Calculations on the short-circuited Ru(0001)/Pca2_1-ZrO2(111)/Ru(0001) heterostructure (6 cation planes thick, hcp Ru strained to fit the film, abrupt single-domain model, polarization counted from cubic fluorite, with 1 O removed for each outermost cation at its top interface) with LDA on r2SCAN+rVV10 geometries (remark: not checked against measurements) yield a difference between the polarities in the two interfaces' mean electron barrier (polarized up minus down) of -0.21 eV and an energy difference between the polarities (polarized up minus down) of 0.27 J/m².
Calculations on the short-circuited W(110)/Pca2_1-ZrO2(001)/W(110) heterostructure (8 cation planes thick, bcc W strained to fit the film, abrupt single-domain model, polarization counted from cubic fluorite, with 1/2 O removed and 1/2 N added for each outermost cation at its top interface) with RPBE on r2SCAN+rVV10 geometries (remark: not checked against measurements) yield a difference between the polarities in the two interfaces' mean electron barrier (polarized up minus down) of -0.22 eV and an energy difference between the polarities (polarized up minus down) of 0.07 J/m².
With LDA on r2SCAN+rVV10 geometries, we obtain for ferroelectric orthorhombic (Pca2_1) Hf0.5Zr0.5O2(111) sandwiched between short-circuited Ir(111) electrodes (6 cation planes thick, ordered alloy, fcc Ir strained to fit the film, abrupt single-domain model, polarization counted from cubic fluorite, with 1/2 F added for each outermost cation at its top interface) (remark: not checked against measurements) a difference between the polarities in the two interfaces' mean electron barrier (polarized up minus down) of 0.00 eV and an energy difference between the polarities (polarized up minus down) of -0.51 J/m².
With RPBE on r2SCAN+rVV10 geometries, we obtain for a shorted capacitor of wurtzite Al0.67Sc0.33N (0001) on W(110) and under Al(111) (8 cation planes thick, ordered alloy with zigzag chains of the rarer cation, bcc W and fcc Al strained to fit the film, abrupt single-domain model) (remark: not checked against measurements; an electrode reconstructed) a difference between the polarities in the two interfaces' mean electron barrier (polarized up minus down) of -0.23 eV and an energy difference between the polarities (polarized up minus down) of 0.48 J/m².
With PBEsol on r2SCAN+rVV10 geometries, we obtain for a shorted capacitor of tetragonal (P4mm) PbZr0.5Ti0.5O3 (001) between Ir(001) electrodes (16 cation planes thick, ending in (Zr,Ti)O2 below and PbO above, ordered alloy, fcc Ir strained to fit the film, abrupt single-domain model) (remark: not checked against measurements; a band edge is near the Fermi level in r2SCAN+rVV10, so carriers may spill into the film) a difference between the polarities in the two interfaces' mean electron barrier (polarized up minus down) of 0.40 eV.
Calculations on a shorted metal/Al0.67Sc0.33N/metal structure ((0001)-oriented wurtzite film, Ru(0001) electrodes) (8 cation planes thick, ordered alloy with zigzag chains of the rarer cation, hcp Ru strained to fit the film, abrupt single-domain model, with 1/3 N removed for each outermost cation at its top interface) with r2SCAN+rVV10 (remark: not checked against measurements) yield a difference between the polarities in the two interfaces' mean electron barrier (polarized up minus down) of -0.43 eV, an energy difference between the polarities (polarized up minus down) of 0.51 J/m² and a voltage on the top electrode that makes both polarities equally stable (to first order) of -0.24 V.
Calculations on a zero-bias junction of FE HfO2(001) (Pca2_1) with Ti-terminated TiN(111) on both sides (8 cation planes thick, rock-salt TiN strained to fit the film, abrupt single-domain model, polarization counted from cubic fluorite, with 1/2 O removed for each outermost cation at its top interface) with TASK on r2SCAN+rVV10 geometries (remark: not checked against measurements; electrons in the film probably pin an interface's barrier) yield a difference between the polarities in the two interfaces' mean electron barrier (polarized up minus down) of -0.77 eV.